Li2ScInTe4 [Fdd2]
functional: MS0
remark: doubtful: it includes the strain energy of another functional's geometry
energy of mixing from LiScTe2 and LiInTe2 in the Pnnm structure: 11.96 meV/atom